Calculated properties

DFT-PBEsol gives Ir2La5O12 (C2/m) (remark: doubtful: a missing or small moment may come from starting with too little spin, or none) an electronic density of states near the Fermi level (within about 0.4 eV) of 0.327 states/eV per atom.
DFT (LDA) gives rock-salt CdO an electronic density of states near the Fermi level (within about 0.4 eV) of 0.285 states/eV per atom.
DFT-HSE06 gives Sc6Ge2N (Fm-3m) an electronic density of states near the Fermi level (within about 0.4 eV) of 0.765 states/eV per atom.
DFT-r2SCAN gives Ga substituting for Fe in Co2FeSi (Fm-3m) (1 in 8) an electronic density of states near the Fermi level (within about 0.4 eV) of 0.234 states/eV per atom, a DOS spin polarization near E_F of 20.44 %, a M_tot per cell of 42.97 Bohr magnetons and a largest local spin magnetic moment μ_spin of 3.111 Bohr magnetons.
DFT-PBEsol gives the neutral Sn vacancy (site 5 of 5) in ordered Sn0.3125Ge0.5625Si0.125 (Cm) (48-atom cell) (remark: doubtful: it relaxed to a cell whose proportions differ from the given one's by over 8%) an electronic density of states near the Fermi level (within about 0.4 eV) of 0.194 states/eV per atom.
DFT-HSE06 predicts that an Ag atom occupying an Au lattice site (8-fold site) in Au6Mg (P4/mmm) (1 in 24) has an electronic density of states near the Fermi level (within about 0.4 eV) of 0.239 states/eV per atom.
DFT-HSE06 gives a Rh atom occupying an Ir lattice site (next to 1 Au and 6 La) in AuCoIr2La6 (R3) (1 in 6) an electronic density of states near the Fermi level (within about 0.4 eV) of 0.648 states/eV per atom.
DFT-r2SCAN gives Sn2CuLa8 (P-1) an electronic density of states near the Fermi level (within about 0.4 eV) of 1.059 states/eV per atom, a modulus of rigidity (Hill average) of 13.30 GPa, a Hill-averaged Young's modulus of 35.36 GPa, a VRH Poisson's ratio of 0.330, an aggregate compressional wave velocity V_P of 2.816 km/s and a transverse elastic wave velocity in the polycrystal of 1.419 km/s.
TASK gives neutral In on the Rh site in Ga4InRhY (P4/mmm) (28-atom cell) an electronic density of states near the Fermi level (within about 0.4 eV) of 0.307 states/eV per atom.
DFT-PBEsol gives neutral Ir on the La site in Al6IrLa (P4/mmm) (32-atom cell) an electronic density of states near the Fermi level (within about 0.4 eV) of 0.450 states/eV per atom.
DFT-PBEsol gives a Ga atom occupying a Ge lattice site in AgMg2GeTe4 (I-42m) (1 in 5) an electronic density of states near the Fermi level (within about 0.4 eV) of 0.245 states/eV per atom.
DFT-r2SCAN gives a Pd atom occupying an Au lattice site in AuPtCa2 (P4/mmm) (1 in 8) an electronic density of states near the Fermi level (within about 0.4 eV) of 0.400 states/eV per atom.